We ran PBE0@PBE on rhombohedral lanthanum lutetium aluminum oxide (LaLuAl2O6) in No. 155 (+3% (0001) biaxial strain) and found that its calculated smallest direct gap is 7.106 eV.